[DFT (r2SCAN)] Ag3O (space group P-31m): width of the hyperbolic range of photon energy = 0.00 eV, chroma C* = 4, lightness L* = 69, redness a* = 0.00, yellowness b* = -4, least plasma energy over polarisations = 1.60 eV
[DFT (r2SCAN)] Ga₂MgNi (space group Cmcm, orthorhombic): net moment = 0.00 μB per atom
[r2SCAN+rVV10] BiO₆Sb₃ (space group P1̄, triclinic): net moment = 0.00 μB per atom
[Boltzmann equation in r2SCAN] CsInMo2O8 (space group R-3), temperature: 300: mean lattice thermal conductivity in r2SCAN at 300 K = 1.1 W/(m K)
[hybrid DFT (HSE06)] BrNbO₂ (space group Ama2, orthorhombic): calculated band gap = 2.65 eV
[r2SCAN+rVV10] As₂Ge₂S₂Zn (space group P3̄m1, trigonal): energy of formation = -0.33 eV per atom
[DFT (r2SCAN)] LiOsP (space group P4/nmm, tetragonal): net moment = 0.00 μB per atom
[r2SCAN+rVV10] Br₂Cl₂MgTl₂ (space group I4/mmm, tetragonal): density = 5.51 g/cm³, energy above competing phases = 15 meV/atom, cohesive energy = 3.22 eV/atom
[HSE06 without dispersion (on r2SCAN+D4's structures)] CdAlCl4 (space group P-1), scheme: MBD-FI, parts: layers: exfoliation energy in HSE06 without a dispersion term = -1.6 meV/Å²
[DFT (r2SCAN)] CdMgPd (space group Pnma, orthorhombic): width of the hyperbolic range of photon energy = 0.00 eV, chroma C* = 18, lightness L* = 87, redness a* = -1, yellowness b* = 18, least plasma energy over polarisations = 4.72 eV
[isotropic Eliashberg theory in PBEsol] Na₂SrZn (space group P4mm, tetragonal): superconducting temperature by isotropic Eliashberg theory = 0.0 K
[HSE06+D3] BrScSe (space group P2₁/m, monoclinic): net moment = 0.00 μB per atom
[DFT (r2SCAN)] monoclinic AgO: density-of-states mass of the electrons = 1.99 mₑ, electron mass in the lightest direction = 0.29 mₑ, electron mass in the heaviest direction = 1.60 mₑ, electrons' distance to the next band at their edge = 0.90 eV, density-of-states mass of the holes = 3.35 mₑ, hole mass in the lightest direction = 1.05 mₑ
[a switching path (energies and Berry phases in r2SCAN+D4)] AlHO₂ (space group R3m, rhombohedral): ideal switching field = 7.6 MV/cm
[DFT (r2SCAN)] Ag2ZnGeS4 (space group I-42m): mean energy of the longitudinal polar phonons = 34 meV, electronic permittivity behind the polarons = 6.58, static permittivity behind the polarons = 9.4
[DFT-LDA] GeLaRh (space group Pnma, orthorhombic): net moment = 0.00 μB per atom